Computed values

compound, space group, system, theory, E_ads of H2O (RPBE) [eV], E_ads of NH3 (RPBE) [eV], RPBE adsorption energy difference (H2O minus NH3) [eV]
CuPt2B(130) slab, No. 63, slab: large, RPBE, -0.25, -0.95, 0.71
Pt56IrCo15(001) slab, No. 8, slab: large, RPBE, -0.19, -0.91, 0.73